{"formula": "amorphous SiO2 with 4.1 OH per nm²", "case": "reaction O-[C8H11O2Si]* + HfCl4 → O-HfCl3* + [C8H11O2Si]Cl at a full inhibitor layer of trimethoxy(phenyl)silane (bound by SiPh(OMe)3 + H* → SiC8H11O2* + CH4O; 2.1 per nm²), less one molecule per cell,, 1.45 nm² cell", "xc": "r²SCAN+rVV10", "remark": "one patch of a glass that a learned potential made; the reference layer relaxed to a lower form; the slab has a lower form", "Bader charge of the reacting O atom at the transition state [e]": -1.55, "Bader charge of the reacting Si atom at the transition state [e]": 3.10, "Bader charge of the reacting Hf atom at the transition state [e]": 2.51, "Bader charge of the reacting Cl atom at the transition state [e]": -0.72}
{"formula": "amorphous HfO₂ with 6.7 OH per 100 Å² of surface", "case": "reaction O-H* + HfCp2Me2 → O-Hf(C5H5)2Me* + CH4 (HfCp2Me2 = bis(cyclopentadienyl)dimethylhafnium) at a full inhibitor layer of butanethiol (bound by BuSH + OH* → C4H9S* + H2O; 3.3 per nm²), surface cell area 1.19 nm²", "xc": "r²SCAN+rVV10", "remark": "a spectator ligand has slipped on or left its metal; a surface atom is drawn up, over an unknown barrier; an unconfirmed saddle; one patch of a glass that a learned potential made", "Bader charge of the reacting O atom at the transition state [e]": -1.26, "Bader charge of the reacting H atom at the transition state [e]": 0.49, "Bader charge of the reacting Hf atom at the transition state [e]": 2.26, "Bader charge of the reacting C atom at the transition state [e]": -0.46}
{"formula": "amorphous Al₂O₃ with 7.2 OH per 100 Å² of surface", "case": "reaction O-H* + MoO2Cl2 → O-MoO2Cl* + HCl at a full inhibitor layer of methanesulfonic acid (bound by MeSO3H + OH* → CH3SO3* + H2O; 3.6 per nm²), surface cell area 1.11 nm²", "xc": "r²SCAN+rVV10", "remark": "one patch of a glass that a learned potential made; the slab has a lower form", "Bader charge of the reacting O atom at the transition state [e]": -1.48, "Bader charge of the reacting H atom at the transition state [e]": 0.48, "Bader charge of the reacting Mo atom at the transition state [e]": 2.62, "Bader charge of the reacting Cl atom at the transition state [e]": -0.50}
{"formula": "Mo(110) (clean surface)", "case": "reaction MoO2Cl2 → MoOCl2* + O* at a full inhibitor layer of acetic acid (bound by AcOH → C2H3O* + O* + ½ H2; 3.9 per nm²), surface cell area 1.54 nm²", "xc": "r²SCAN+rVV10", "remark": "its electronic state is in doubt", "Bader charge of the reacting O atom at the transition state [e]": -1.11}